When Co₄ScSi (P6̄m2) is calculated with PBE, the net magnetic moment μ is 0.69 μB per atom.

We ran PBEsol on Mo3Ru3P2 (Pm) (at 6 GPa) (remark: doubtful) and found that its length of lattice vector c is 7.498 Å.